DFT results

With r²SCAN, we obtain for a neutral vacancy on the La sublattice in lanthanum lutetium oxide (space group R-3) (supercell of 30 atoms) a mean outward shift of the defect site's first shell of neighbours of 0.375 Å and a largest shift of a host atom of 0.552 Å. With r²SCAN, we obtain for a neutral O vacancy in Sc3SnO (space group Pm-3m) (35-atom cell) a mean outward shift of the defect site's first shell of neighbours of -0.002 Å and a largest shift of a host atom of 0.032 Å. Calculations on a neutral vacancy on the Bi sublattice in Sc6PtBi2 (space group P31m) (supercell of 27 atoms) with r²SCAN yield a mean outward shift of the defect site's first shell of neighbours of 0.026 Å and a largest shift of a host atom of 0.238 Å. With r²SCAN, we obtain for a neutral vacancy on the Fe sublattice in Hf2FeIr (space group P4/mmm) (supercell of 32 atoms) a mean outward shift of the defect site's first shell of neighbours of -0.023 Å and a largest shift of a host atom of 0.023 Å. With r²SCAN, we obtain for a neutral vacancy on the Ag sublattice in Cs2AgAs (space group Cmcm) (supercell of 32 atoms) a mean outward shift of the defect site's first shell of neighbours of 0.013 Å and a largest shift of a host atom of 0.147 Å. Calculations on a neutral vacancy on the S sublattice (site 1 of 2) in Cd3SSe2 (space group P3m1) (supercell of 36 atoms) with r²SCAN yield a mean outward shift of the defect site's first shell of neighbours of -0.349 Å and a largest shift of a host atom of 0.842 Å. Calculations on a neutral vacancy on the Se sublattice in Y8CSe3S4 (space group R-3m) (supercell of 32 atoms) with r²SCAN yield a mean outward shift of the defect site's first shell of neighbours of -0.056 Å and a largest shift of a host atom of 0.071 Å. With r²SCAN, we obtain for a neutral vacancy on the Al sublattice (site 3 of 4) in BaCa3Al8 (space group R3m) (supercell of 48 atoms) a mean outward shift of the defect site's first shell of neighbours of 0.096 Å and a largest shift of a host atom of 0.180 Å. With r²SCAN, we obtain for a neutral vacancy on the Ta sublattice in Ti2TaSn (space group P42/mmc) (supercell of 32 atoms) a mean outward shift of the defect site's first shell of neighbours of 0.010 Å and a largest shift of a host atom of 0.103 Å. With r²SCAN, we obtain for a neutral vacancy on the O sublattice in Sr2TiAlO6 (space group Fm-3m) (supercell of 40 atoms) a mean outward shift of the defect site's first shell of neighbours of 0.149 Å and a largest shift of a host atom of 0.158 Å. With r²SCAN, we obtain for a neutral vacancy on the Ta sublattice (next to 1 Ti and 7 W) in TiTa6W5 (space group Immm) (supercell of 24 atoms) a mean outward shift of the defect site's first shell of neighbours of -0.097 Å and a largest shift of a host atom of 0.395 Å. Calculations on a neutral vacancy on the Mo sublattice in Sc2MoCr (space group P4mm) (supercell of 32 atoms) with r²SCAN yield a mean outward shift of the defect site's first shell of neighbours of -0.013 Å and a largest shift of a host atom of 0.168 Å. With r²SCAN+D3(BJ), we obtain for a neutral S-on-Se antisite (site 3 of 7) in HfSn4S3Se7 (space group P3m1) (45-atom cell) a mean outward shift of the defect site's first shell of neighbours of -0.040 Å and a largest shift of a host atom of 0.042 Å. With r²SCAN, we obtain for a neutral Ni antisite on the Fe site (next to 4 Fe, 4 Ni and 4 Pd) in Fe3PtPdNi3 (space group P4mm) (supercell of 32 atoms) a mean outward shift of the defect site's first shell of neighbours of -0.012 Å and a largest shift of a host atom of 0.028 Å. With GGA-PBEsol, we obtain for a neutral Te vacancy in Hg4S2SeTe (space group I-42m) (32-atom cell) a mean outward shift of the defect site's first shell of neighbours of -0.168 Å and a largest shift of a host atom of 0.976 Å. With r²SCAN, we obtain for a neutral vacancy on the Si sublattice (next to 3 C) in Si7C4Ge3 (space group R3) (supercell of 42 atoms) a mean outward shift of the defect site's first shell of neighbours of 0.068 Å and a largest shift of a host atom of 2.042 Å. With r²SCAN, we obtain for a neutral vacancy on the Si sublattice (site 4 of 5) in Zr2Ti6Si7Ge (space group Cm) (supercell of 32 atoms) a mean outward shift of the defect site's first shell of neighbours of -0.018 Å and a largest shift of a host atom of 0.106 Å. Calculations on a neutral Pd antisite on the Si site (site 3 of 4) in Hf2PdNiSi4 (space group Pm) (supercell of 32 atoms) with r²SCAN yield a mean outward shift of the defect site's first shell of neighbours of 0.054 Å and a largest shift of a host atom of 0.229 Å. With r²SCAN, we obtain for a neutral Hf-on-In antisite in Hf2InN (space group P63/mmc) (32-atom cell) a mean outward shift of the defect site's first shell of neighbours of 0.011 Å and a largest shift of a host atom of 0.054 Å. Calculations on a neutral vacancy on the Hg sublattice in HgGeTe (space group P3m1) (supercell of 27 atoms) with r²SCAN yield a mean outward shift of the defect site's first shell of neighbours of 0.049 Å and a largest shift of a host atom of 0.096 Å. Calculations on a neutral O vacancy in calcite-type FeBO3 (space group R-3c) (40-atom cell) with GGA-PBEsol yield a mean outward shift of the defect site's first shell of neighbours of 0.839 Å and a largest shift of a host atom of 1.077 Å. With r²SCAN, we obtain for a neutral Ge vacancy in AgRhGeS4 (space group Imma) (28-atom cell) a mean outward shift of the defect site's first shell of neighbours of 0.050 Å and a largest shift of a host atom of 0.205 Å. With r²SCAN, we obtain for a neutral Nb-on-Ta antisite in TaNbAl2 (space group P4/mmm) (32-atom cell) a mean outward shift of the defect site's first shell of neighbours of 0.005 Å and a largest shift of a host atom of 0.008 Å. With r²SCAN, we obtain for a neutral vacancy on the Sn sublattice in SrRhSn (space group P4/nmm) (supercell of 24 atoms) a mean outward shift of the defect site's first shell of neighbours of 0.065 Å and a largest shift of a host atom of 0.203 Å.